With rVV10, we obtain for α-lead(II) oxide an effective mass of electrons of 0.25 m_e.
Calculations on cubic potassium hexabromoplatinate (No. 225) ([110], [001] shear strain component = +1.2%) with GGA-PBE (remark: doubtful: the differences between the cells may be largely numerical noise or rounding) yield an effective mass of electrons of 0.51 m_e.
Calculations on KLiNb₂O₆ (No. 160) with SCAN yield an effective mass of electrons of 1.90 m_e.
With DFT-LDA, we obtain for glaserite-type K3NaSe2O8 (P-3m1) (+3% uniaxial strain along [1-100]) an effective mass of electrons of 0.53 m_e.
Calculations on hexagonal boron nitride with DFT-LDA yield an effective mass of electrons of 0.46 m_e.
Calculations on KH₂PO₃S (No. 8) ((010) plane strained biaxially by +0.5%) with DFT-LDA yield an effective mass of electrons of 0.44 m_e.
Calculations on Mg₃CdO₄ (No. 221) ((001) plane strained biaxially by -1%) with BLYP yield an effective mass of electrons of 0.24 m_e.
With GFN1-xTB (tight binding), we obtain for AlB₃N₄ (No. 44) (P = 1 GPa) (remark: doubtful: it relaxed to a cell whose proportions differ from the given one's by over 8%) an effective mass of electrons of 1.33 m_e.
With DFT-LDA, we obtain for Sc₄GaN₅ (No. 160) (remark: doubtful) an effective mass of electrons of 2.22 m_e.
With rev-vdW-DF2, we obtain for Y₂Ge₂O₅ (No. 164) an effective mass of electrons of 0.42 m_e.
With BLYP, we obtain for CsAuAgCl₃ (No. 40) ((001) plane strained biaxially by +2.4%) an effective mass of electrons of 0.88 m_e.
Calculations on silica (No. 46) (under biaxial strain of +1.5% in the (001) plane, other dimensions fixed) with r²SCAN yield an effective mass of electrons of 0.59 m_e. Experimentally, SiO2 (amorphous) has an electron mass of 0.5 m_e (film, tunnelling effective mass, thermally grown thin oxide, Fowler-Nordheim tunnelling).
Calculations on lanthanum yttrium sulfide (No. 156) with DFT-LDA (remark: doubtful) yield an effective mass of electrons of 0.63 m_e.
Calculations on In2YAlN4 (I-42m) with vdW-DF-cx yield an effective mass of electrons of 0.19 m_e.
Calculations on YScAl₄N₆ (No. 8) with mBJ yield an effective mass of electrons of 0.99 m_e.
Calculations on monoclinic hafnia (under uniaxial strain of +3% in the [010] direction, other dimensions fixed) with vdW-DF-cx yield an effective mass of electrons of 1.25 m_e.
With GGA-PBE, we obtain for SnSiGe₂O₈ (No. 10) an effective mass of electrons of 0.24 m_e.
Calculations on Cs₂AlGaS₄ (No. 5) (under biaxial strain of +2.4% in the (001) plane, other dimensions fixed) with r²SCAN yield an effective mass of electrons of 0.38 m_e.
With GGA-PBEsol, we obtain for Li₄AlTaO₆ (No. 38) ((100) plane strained biaxially by -1.5%) an effective mass of electrons of 1.32 m_e.
With GGA-PBEsol, we obtain for hafnium carbide (No. 160) an effective mass of electrons of 0.42 m_e.
With PBE+D3(BJ), we obtain for a sheet of BiSbSeTe₂ (+4.5% in-plane uniaxial strain perpendicular to the shortest lattice vector) an effective mass of electrons of 0.10 m_e.
With r²SCAN, we obtain for a sheet of lead selenide (in-plane εxx = εyy = +1.2%) an effective mass of electrons of 0.14 m_e.
Calculations on Mg₂CdZnO₄ (No. 6) (under biaxial strain of +1.6% in the (001) plane, other dimensions fixed) with GGA-PBE yield an effective mass of electrons of 0.24 m_e.
With DFT-LDA, we obtain for Mg₂GeSiN₄ (No. 7) an effective mass of electrons of 0.32 m_e.
Calculations on K2PdCl6 (Fm-3m) with r²SCAN yield an effective mass of electrons of 0.74 m_e.
Calculations on SnGeS₃Se (No. 1) ((001) plane strained biaxially by +3%) with DFT-LDA yield an effective mass of electrons of 0.27 m_e.
With GGA-PBEsol, we obtain for Zn2Cd3S4Te (I-4m2) an effective mass of electrons of 0.10 m_e.
With revPBE, we obtain for SrSc₂TiO₆ (No. 155) an effective mass of electrons of 1.19 m_e.
Calculations on MgZnO2 (C2/m) with GGA-PBEsol (remark: doubtful: it relaxed to a cell whose proportions differ from the given one's by over 8%) yield an effective mass of electrons of 0.27 m_e.
With GGA-PBE, we obtain for Li₂BiNbO₆ (No. 146) an effective mass of electrons of 0.77 m_e.
Calculations on InAl3As3Sb (Ima2) with GGA-PBEsol yield an effective mass of electrons of 0.08 m_e.
With revPBE+D3, we obtain for SnGeO₄ (No. 14) ((001) plane strained biaxially by -0.5%) an effective mass of electrons of 0.17 m_e.